rev-vdW-DF2 run on Nb3TeI7 (P3m1) (remark: doubtful) finished: m_h* (harmonic average over directions) = 2.446 m0
SOGGA11 run on C8H6Te2 (P21/c) (remark: doubtful) finished: m_h* (harmonic average over directions) = 2.726 m0
SCAN run on HfCl4 (P2/c), +2% biaxial strain in (001), no Poisson relaxation (remark: doubtful) finished: m_h* (harmonic average over directions) = 1.920 m0
r2SCAN run on Al5GaP5As (Pmm2) finished: m_h* (harmonic average over directions) = 0.366 m0
TASK run on MgCd5S2Te4 (P3m1) finished: m_h* (harmonic average over directions) = 0.398 m0
rev-vdW-DF2 run on Ga7AlTe3Se5 (P3m1), under biaxial strain of +0.75% in the (0001) plane (remark: doubtful: the gap is so narrow that the bands may be inverted) finished: m_h* (harmonic average over directions) = 0.092 m0
MGGAC run on C4Te6 (P21/c) (remark: doubtful) finished: m_h* (harmonic average over directions) = 1.408 m0
LDA run on B8 MgTe, under biaxial strain of +3% in the (0001) plane finished: m_h* (harmonic average over directions) = 0.236 m0, strain energy = 14.68 meV per atom, half-trace of the in-plane stress tensor (compression negative) = 2.945 GPa